First-principles data

We ran DFT-r2SCAN on VCrPt14 (P4/mmm) and found that its states at the Fermi level is 1.16 per eV per atom. When Sc2ZrGa4 (I4/mmm) is calculated with DFT-r2SCAN, the quadrupole coupling size (Zr) is 56.2 MHz, the highest NQR line (Zr) is 16.9 MHz, the field gradient Vzz (Ga) is 6.95 ×10²¹ V/m², the field gradient's asymmetry (Ga) is 0.71, the quadrupole coupling size (Ga) is 28.7 MHz and the highest NQR line (Ga) is 15.5 MHz. We ran DFT-r2SCAN on TaFeSi (Cmcm) and found that its volume is 13.5 Å³/atom. We ran DFT-r2SCAN on ScRhP (P21/m) and found that its resistivity times mean free path along worst axis is 56.7 ×10⁻¹⁶ Ω m². We ran DFT-r2SCAN on Sr2ScPt7P3 (I-4m2) and found that its unscreened plasma energy of free electrons is 2.49 eV, its least unscreened plasma energy over polarisations is 1.36 eV, its lowest plasmon is 14.32 eV, its plasmonic quality −ε1/ε2 at 633 nm is 0.12, its sunlight absorbed by an opaque piece is 45 % and its daylight through a 10 nm film is 27 %. When Ti2MnFe3 (P63/mmc) is calculated with DFT-r2SCAN, the interband ε2 (3 eV) is 17 and the interband ε2 (5 eV) is 7.7. We ran DFT-r2SCAN on ErBO3 (C2/c) and found that its distance to the next valence band is 0.00 eV. We ran r2SCAN+rVV10 on RbTl2InBr6 (R-3) and found that its nearest neighbours (In–Br) is 2.68 Å, its nearest neighbours (Rb–Br) is 3.32 Å and its nearest neighbours (Tl–Br) is 3.33 Å. We ran DFT-HSE06 on KLiBeS2 (I-4m2) and found that its calculated least direct gap is 4.24 eV and its calculated band gap with spin-orbit coupling is 4.19 eV. When cubic cesium lead bromide (Pm-3m) is calculated with r2SCAN+rVV10, the band centre from the valence band top (filled shells, Br 4p) is -2.63 eV. We ran DFT-r2SCAN on HfCoIn (Cmcm) and found that its formation energy is -0.26 eV/atom. We ran DFT-r2SCAN on B2 YIn (Pm-3m) and found that its electrons per atom (filled shells, Y 4d) is 2.1, its band centre from the Fermi level (filled shells, Y 4d) is -2.06 eV, its electrons per atom (filled shells, In 5s) is 1.2, its band centre from the Fermi level (filled shells, In 5s) is -5.98 eV, its electrons per atom (filled shells, In 5p) is 2.2 and its band centre from the Fermi level (filled shells, In 5p) is -2.30 eV. We ran DFT-r2SCAN on ZnMoO4 (zinc molybdate) (P21/c) and found that its electrons per atom (filled shells, Zn 3d) is 9.9, its band centre from the valence band top (filled shells, Zn 3d) is -4.00 eV, its electrons per atom (filled shells, Mo 4d) is 3.4, its band centre from the valence band top (filled shells, Mo 4d) is -3.88 eV, its electrons per atom (filled shells, O 2p) is 4.9 and its band centre from the valence band top (filled shells, O 2p) is -2.33 eV. We ran DFT-r2SCAN on Ca3AlN3 (Cmce) and found that its elastic constant (C44) is 77.4 GPa, its elastic constant (C55) is 51.1 GPa and its elastic constant (C66) is 13.4 GPa. When C12H19N3O2 (P-1) is calculated with r2SCAN+rVV10, the mean Bader charge (C) is 0.43 e, the mean Bader charge (H) is 0.06 e, the mean Bader charge (O) is -1.24 e and the mean Bader charge (N) is -1.27 e. We ran DFT-r2SCAN on Rh6ZnP4 (P-6m2) and found that its states at the Fermi level is 0.39 per eV per atom. We ran DFT-r2SCAN on Sc2TiIn (Ama2) and found that its volume is 21.6 Å³/atom. When Hf3Cu2Al4 (C2/m) is calculated with DFT-r2SCAN, the plasma frequency is 3.79 eV, the rms Fermi velocity is 4.69 ×10⁵ m/s, the resistivity times mean free path is 17.4 ×10⁻¹⁶ Ω m², the lowest plasma frequency is 2.91 eV, the highest plasma frequency is 4.99 eV and the resistivity times mean free path along best axis is 11.7 ×10⁻¹⁶ Ω m². We ran r2SCAN+rVV10 on CuPuCl6 (C2/m) and found that its hole mass (at 2° from [10−1]) is 0.75 m_e and its hole mass (at 2° from [101]) is 10 m_e. When cubic potassium hexafluoroantimonate is calculated with DFT-r2SCAN, the elastic constant (C11) is 27.8 GPa, the elastic constant (C12) is 15.9 GPa and the elastic constant (C44) is 11.3 GPa. When Zn3In2O6 (R3m) is calculated with DFT-r2SCAN, the electrons per atom (filled shells, Zn 3d) is 9.9, the band centre from the valence band top (filled shells, Zn 3d) is -4.39 eV, the electrons per atom (filled shells, In 5s) is 0.5, the band centre from the valence band top (filled shells, In 5s) is -5.17 eV, the electrons per atom (filled shells, In 5p) is 0.7 and the band centre from the valence band top (filled shells, In 5p) is -3.57 eV. We ran r2SCAN+rVV10 on BaYbCdP2 (Cmc21) and found that its colour CIELAB (L*) is 65, its colour CIELAB (a*) is -1, its colour CIELAB (b*) is -5 and its colour CIELAB (C*) is 5. When SrIn2Cl8 (P2/c) is calculated with r2SCAN+rVV10, the electrons per atom (filled shells, In 5s) is 0.8, the band centre from the valence band top (filled shells, In 5s) is -5.96 eV, the electrons per atom (filled shells, In 5p) is 1.3, the electrons per atom (filled shells, Cl 3p) is 5.5 and the band centre from the valence band top (filled shells, Cl 3p) is -1.18 eV. We ran r2SCAN+rVV10 shifted to the HSE06 gap on NaTlPuCl6 (P-31c) and found that its refractive index at 589 nm (across c) is 1.99 and its refractive index at 589 nm (along c) is 2.00. We ran r2SCAN+U on rhombohedral lanthanum manganite and found that its interband ε2 (3 eV) is 1.1 and its interband ε2 (5 eV) is 1.6. We ran r2SCAN+rVV10 on Sr6SbP3 (P21/m) and found that its shear modulus is 19.6 GPa, its Young's modulus is 50.1 GPa, its Poisson ratio is 0.28, its density is 3.62 g/cm³, its hydrostatic bulk modulus is 37.5 GPa and its universal anisotropy index is 0.16. When As5Te7I (Cm) is calculated with r2SCAN+rVV10, the elastic constant (C44) is 25.7 GPa, the elastic constant (C55) is 13.7 GPa, the elastic constant (C66) is 11.5 GPa, the elastic constant (C15) is 4.2 GPa, the elastic constant (C25) is -7.1 GPa and the elastic constant (C35) is 1.0 GPa. When CoPtS4 (P2/m) is calculated with r2SCAN+rVV10, the unscreened plasma energy of free electrons is 3.24 eV, the least unscreened plasma energy over polarisations is 2.48 eV, the lowest plasmon is 22.63 eV, the sunlight absorbed by an opaque piece is 53 %, the daylight through a 10 nm film is 26 % and the width of hyperbolic range is 0.00 eV. We ran DFT-HSE06 on KNaIn2Br6 (R3) and found that its calculated band gap is 2.22 eV. We ran r2SCAN+rVV10 on TlBeMnTe3 (Cmcm) and found that its states at Fermi level with spin-orbit coupling is 0.40 per eV per atom. We ran DFT-r2SCAN on PbGaSbO6 (P-31c) and found that its distance to the next valence band is 0.00 eV. When GdNpO5 (C2/c) is calculated with DFT-r2SCAN, the Curie Weiss temperature is -1.3 K.